GaAlWO6 (P312, No. 149) was studied in r2SCAN+rVV10, where its crystal density equals 7.25 g cm⁻³, its energy relative to competing phases equals 32 meV/atom and its cohesive energy per atom equals 6.12 eV per atom.